Calculated properties

- In3Sn(PF6)3Cl2 in No. 1: r²SCAN+rVV10 total magnetic moment per atom 0.0 μB/atom